First-principles data

Task: estimate the DFT-LDA result for W$_{4}$SeTe$_{7}$ in P3m1, No. 156 (-3% uniaxial strain along [1-100]).
Answer: electron effective mass 0.44 mₑ

Task: estimate the AM05 result for CrLiCsO$_{4}$ in F$\bar{4}$3m, No. 216 (+3% biaxial strain in the (111) plane).
Answer: electron effective mass 3.71 mₑ

Task: estimate the GGA-PBEsol result for paraelectric NbLiO$_{3}$ (remark: doubtful).
Answer: electron effective mass 0.58 mₑ

Task: estimate the r²SCAN result for SnSiO4 in P2.
Answer: electron effective mass 0.49 mₑ

Q: What does DFT-LDA give for AlYO$_{3}$ in R32, No. 155?
A: The electron effective mass is 0.49 mₑ.

Task: estimate the GLLB-SC result for Cs$_{2}$S$_{3}$ in Cmc2$_{1}$, No. 36.
Answer: electron effective mass 0.75 mₑ

Task: estimate the GLLB-SC result for Si3CO8 in C2 (-0.75% biaxial strain in the (001) plane).
Answer: electron effective mass 0.56 mₑ

Task: estimate the GGA-PBEsol result for MgAgBO$_{3}$ in C2/c, No. 15 (on the lattice of NaMgBO3).
Answer: electron effective mass 0.35 mₑ

Task: estimate the r²SCAN result for In$_{2}$MoCsF$_{6}$ in Fm$\bar{3}$m, No. 225 (remark: doubtful: the gap is so narrow that the bands may be inverted).
Answer: electron effective mass 0.54 mₑ

Task: estimate the GLLB-SC result for AlGa$_{2}$ScO$_{6}$ in R3, No. 146 (-2.4% uniaxial strain along [0001]).
Answer: electron effective mass 0.42 mₑ

Q: What does PBE+D3(BJ) give for an ultrathin sheet of GaAl$_{2}$InSe$_{6}$?
A: The electron effective mass is 0.39 mₑ.

Task: estimate the vdW-DF-cx result for ZrGe$_{3}$O$_{8}$ in P2/m, No. 10 (remark: doubtful).
Answer: electron effective mass 0.26 mₑ

Q: What does PBE+D2 give for GaAlO3 in Cm?
A: The electron effective mass is 0.32 mₑ.

Q: What does r²SCAN+rVV10 give for Ge$_{4}$SSe$_{3}$ in Pm, No. 6?
A: The electron effective mass is 0.26 mₑ.

Q: What does GFN1-xTB (tight binding) give for wurtzite BP (-1% biaxial strain in the (0001) plane)?
A: The electron effective mass is 0.54 mₑ.
Measurements on unstrained BP (zincblende, F-43m) find an electron mass of 0.67 m_e (300 K).

Task: estimate the MS2 result for In4SeS3 in Pm (remark: doubtful: the k-points may have missed a band edge, or a crossing of bands).
Answer: electron effective mass 0.34 mₑ

Q: What does r²SCAN give for ZrHfSi$_{2}$O$_{8}$ in P2, No. 3?
A: The electron effective mass is 1.61 mₑ.

Q: What does PW91 give for Li4AsH in I41/a (-2.25% uniaxial strain along [001])?
A: The electron effective mass is 0.32 mₑ.

Task: estimate the LAK result for SnHfGe$_{2}$O$_{8}$ in Cmm2, No. 35.
Answer: electron effective mass 0.30 mₑ

Q: What does GGA-PBEsol give for α-HGaO2 in Pnma (+1.5% uniaxial strain along [010])?
A: The electron effective mass is 0.29 mₑ.

Task: estimate the GGA-PBEsol result for Ti$_{2}$SnPbO$_{6}$ in P4/mmm, No. 123 (remark: doubtful).
Answer: electron effective mass 0.64 mₑ

Q: What does DFT-LDA give for GeSi2O6 in C222?
A: The electron effective mass is 0.78 mₑ.

Q: What does DFT-LDA give for Cd$_{2}$BaP$_{2}$ in P$\bar{3}$m1, No. 164 (+1.6% biaxial strain in the (0001) plane, other dimensions held)?
A: The electron effective mass is 0.13 mₑ.

Task: estimate the GGA-PBEsol result for PbTi2GeO6 in P4mm (remark: doubtful).
Answer: electron effective mass 1.05 mₑ

Task: estimate the mBJ result for Na2AlInSi4O12 in C2.
Answer: electron effective mass 0.54 mₑ

Q: What does GGA-PBE give for Ga$_{2}$Zn$_{3}$O$_{6}$ in R3m, No. 160 (+4.5% shear strain between [11-20] and [1-100])?
A: The electron effective mass is 0.17 mₑ.

Q: What does GGA-PBE give for cotunnite (PbCl2) in Pnma (remark: doubtful)?
A: The electron effective mass is 0.91 mₑ.

Task: estimate the vdW-DF-cx result for GaInS$_{2}$ in P$\bar{6}$m2, No. 187 (-1.5% uniaxial strain along [1-100]).
Answer: electron effective mass 0.16 mₑ

Task: estimate the GGA-PBEsol result for an ultrathin sheet of GaIn$_{3}$Se$_{4}$.
Answer: electron effective mass 0.17 mₑ

Task: estimate the revTPSS result for TiMgO$_{3}$ in C2/m, No. 12 (+3% biaxial strain in the (001) plane) (remark: doubtful).
Answer: electron effective mass 4.31 mₑ

Task: estimate the TPSS result for GeSiO$_{4}$ in P2$_{1}$, No. 4.
Answer: electron effective mass 0.61 mₑ

Task: estimate the PBE+D3(BJ) result for AlB$_{7}$N$_{8}$ in Pmm2, No. 25 (at 1 GPa).
Answer: electron effective mass 0.59 mₑ